DFT (PBEsol) run on monoclinic IrPdNi₂Si₂Ge₂ (space group No. 6), -1.5% biaxial strain in the (001) plane finished: volume per atom = 14 Å³/atom
DFT (r2SCAN) run on monoclinic NaMnW₂O₈ (space group No. 13) finished: calculated lowest unoccupied minus highest occupied band energy on the Brillouin-zone sampling grid (can exceed the band gap, 0 if smaller than 0.1 eV) = 0.78 eV
DFT (r2SCAN) run on monoclinic Al₆Sb₅As (space group No. 6), -3% uniaxial strain along [100] finished: conduction-band effective mass = 0.23 m₀
DFT (PBE) run on SnSi7 (space group Pm), -1.5% biaxial strain in the (001) plane, other dimensions held finished: elastic strain energy = 5.899 meV/atom, mean in-plane stress (negative in compression) = -2.943 GPa
DFT-LDA run on tetragonal Sr₂ZrNbO₆ (space group No. 87), +1.2% biaxial strain in the (100) plane finished: calculated energy band gap = 0.0 eV
DFT (PBE) run on hexagonal AuCuV₂S₄ (space group No. 187) finished: volume per atom = 17 Å³/atom
DFT (PBEsol) run on CrMoC2 (space group P4/mmm), on the lattice of CrTaC2 finished: bulk elastic modulus = 246 GPa
DFT (PBEsol) run on rhombohedral Sc₂InBN₄ (space group No. 166) finished: harmonic average of the effective mass of holes over crystal directions = 0.706 m₀
PW91 run on ScGaAl2N4 (space group Pm), +5.4% shear strain between [001] and [010] finished: calculated energy band gap = 3.1 eV
DFT (PBE) run on trigonal ZrTaW₄N₆ (space group No. 156) finished: DOS within ~0.4 eV of E_F = 0.423 states/eV per atom
GW (G0W0@PBE) run on hexagonal KSnP (space group No. 186) finished: calculated energy band gap = 1.4 eV
PBE+U run on monoclinic SbFe₇O₁₂ (space group No. 8) finished: volume per atom = 11 Å³/atom
PBE+D3(BJ) run on tetragonal BaBiS₂F (space group No. 129) (remark: doubtful) finished: relative permittivity ε_r (electronic contribution, averaged over directions) = 11.20, n_avg (long-wavelength limit, mean over directions) = 3.346
DFT (PBEsol) run on hexagonal TiMo₃N₄ (space group No. 187) finished: volume per atom = 10 Å³/atom
DFT (PBEsol) run on cubic ordered BaZr₀.₅Ti₀.₅O₃ (space group No. 225), +1% biaxial strain in the (001) plane finished: elastic strain energy = 2.932 meV/atom, mean in-plane stress (negative in compression) = 3.386 GPa
DFT (PBE) run on tetragonal ordered Cd₀.₂Zn₀.₈Te (space group No. 119) finished: volumetric mass density = 5.455 g/cm^3, mean nearest-neighbour (NN) spacing = 2.700 Å, lattice parameter a = 4.431 Å, c lattice constant = 31.38 Å, average distance from the Te site to its 4 nearest neighbors = 2.716 Å
DFT (PBEsol) run on orthorhombic Tl₂PbO₃ (space group No. 63) (remark: without LO-TO splitting) finished: ω_max(Γ) = 528 cm-1
DFT (r2SCAN) run on orthorhombic HgFeGe₂O₆ (space group No. 21) finished: net magnetic moment μ = 0.0 μB per atom
DFT (PBE) run on HfS2, sheet, +2.25% biaxial strain in its plane finished: harmonic average of the effective mass of holes over crystal directions = 0.269 m₀, elastic strain energy = 10.70 meV/atom, avg. in-plane σ_2D (tension > 0) = 1.963 N/m
SevenNet-0 (machine-learned potential) run on rutile titanium dioxide finished: bulk elastic modulus = 205 GPa; vs experimental value: bulk modulus 210 GPa (rutile, 298 K)
DFT (PBEsol) run on monoclinic Au₃CuSn₄ (space group No. 10) finished: volume per atom = 22 Å³/atom
DFT (PBE) run on monoclinic ordered PtGe₀.₂₅Si₀.₇₅ (space group No. 6), +1.6% uniaxial strain along [010] finished: lattice parameter a = 5.678 Å, cell length b = 3.707 Å, c lattice constant = 6.012 Å, volumetric mass density = 12.30 g/cm^3, mean nearest-neighbour (NN) spacing = 2.443 Å, shortest bond length from Pt to its first coordination sphere = 2.414 Å
LAK run on cubic AgNi₂Al (space group No. 216) finished: volume per atom = 13 Å³/atom
rVV10 run on rhombohedral iron(III) bromide (space group No. 148), -2.4% biaxial strain in the (0001) plane finished: net magnetic moment μ = 0.0 μB per atom